Crystal  Space group  Method  Result
tetragonal Ge4 Mg1 Pd3 Sr2  P-4m2  DFT (r2SCAN)  nearest-neighbour Pd–Ge distance 2.53 Å; nearest-neighbour Mg–Ge distance 2.66 Å; nearest-neighbour Sr–Ge distance 3.33 Å
Np2O2IBr  P4mm  r2SCAN+rVV10  ab-plane effective electron mass 1.3 m_0; electron effective mass along c 3.7 m_0
monoclinic B2 Ba2 K1 Na1 O6  C2/m  r2SCAN + spin-orbit coupling  SOC-induced valence-band spin splitting 0.00 meV; k-linear spin-splitting coefficient of the valence band 0.00 eV Å; SOC-induced conduction-band spin splitting 0.00 meV; spin-splitting coefficient α for conduction electrons 0.00 eV Å
RbYbInTe3  Cmcm  r2SCAN+rVV10  saturation magnetisation μ_0M_s 0.007 T; P(E<sub>F</sub>) -84 %